At the DFT-r2SCAN level, ScAlCO in R3̄m, No. 166 shows a shear modulus of 130 GPa and a Young's modulus of 316 GPa. At the DFT-r2SCAN level, FeCoB₂ in P2₁/m, No. 11 shows a shear modulus of 158 GPa and a Young's modulus of 396 GPa. At the DFT-r2SCAN level, Co2CuGe2 in Pmma shows a shear modulus of 91 GPa and a Young's modulus of 234 GPa. According to DFT-r2SCAN, PbSb2O6 in P-31m has a shear modulus of 48 GPa and a Young's modulus of 124 GPa. At the DFT-r2SCAN level, InAl₂N₃ in Cmc2₁, No. 36 shows a shear modulus of 104 GPa and a Young's modulus of 262 GPa. According to r2SCAN+rVV10, Ba₂CaP₂ in Cmcm, No. 63 has a shear modulus of 17 GPa and a Young's modulus of 45 GPa. At the r2SCAN+rVV10 level, GaGeSe in R3̄m, No. 166 shows a shear modulus of 24 GPa and a Young's modulus of 60 GPa. At the DFT-r2SCAN level, CuSn₂Sb₃ in Cc, No. 9 shows a shear modulus of 24 GPa and a Young's modulus of 62 GPa. At the r2SCAN+rVV10 level, CaHI in P4/nmm shows a shear modulus of 17 GPa and a Young's modulus of 42 GPa. At the DFT-r2SCAN level, double perovskite Ba₂YBiO₆ shows a shear modulus of 76 GPa and a Young's modulus of 190 GPa. According to DFT-r2SCAN, AlTiN₂ in P4/mmm, No. 123 has a shear modulus of 203 GPa and a Young's modulus of 490 GPa. In experiments on Ti0.5Al0.5N (alloy), the Young's modulus is 450 GPa (film, sputtered coating, approximate value, residual stress -1.5 GPa). According to DFT-r2SCAN, ScFe₂Si₂ in Pbcm, No. 57 has a shear modulus of 114 GPa and a Young's modulus of 272 GPa. At the DFT-r2SCAN level, YGa₃ in P6₃/mmc, No. 194 shows a shear modulus of 46 GPa and a Young's modulus of 116 GPa. At the DFT-r2SCAN level, YAlTe₃ in Pnma, No. 62 shows a shear modulus of 16 GPa and a Young's modulus of 39 GPa. According to DFT-PBEsol, cubic BaNbO₃ has a shear modulus of 98 GPa and a Young's modulus of 251 GPa. At the DFT-r2SCAN level, HfTi4N4 in I4/m shows a shear modulus of 140 GPa and a Young's modulus of 352 GPa. According to DFT-r2SCAN, Y₄TaN₅ in I4, No. 79 has a shear modulus of 130 GPa and a Young's modulus of 309 GPa. At the DFT-r2SCAN level, wurtzite-derived Mg₂SbN₃ shows a shear modulus of 65 GPa and a Young's modulus of 165 GPa. At the r2SCAN+rVV10 level, monazite-type CaSO₄ shows a shear modulus of 41 GPa and a Young's modulus of 106 GPa. As measured, CaSO4 (anhydrite, Cmcm) has a shear modulus of 34 GPa and a Young's modulus of 87 GPa. According to DFT-r2SCAN, Pr₂InH₂ in I4/mmm, No. 139 has a shear modulus of 28 GPa and a Young's modulus of 73 GPa. At the r2SCAN+rVV10 level, SrNi₂As₂ in I4/mmm, No. 139 shows a shear modulus of 32 GPa and a Young's modulus of 82 GPa. According to r2SCAN+rVV10, K2Ca(SeO3)2 in R-3m has a shear modulus of 23 GPa and a Young's modulus of 59 GPa. According to DFT-r2SCAN, FeSn₂ in I4/mcm, No. 140 has a shear modulus of 61 GPa and a Young's modulus of 147 GPa. At the DFT-r2SCAN level, Mn₆CoRu in Cmmm, No. 65 shows a shear modulus of 76 GPa and a Young's modulus of 188 GPa.